Computed values

At the PBEsol level, an isolated Pt adatom on Ti(0001) (remark: the same calculation in r2SCAN+rVV10 missed its lab check on barriers; the program warned about an electronic state) shows a lowest-barrier direction's hop activation energy of 0.273 eV.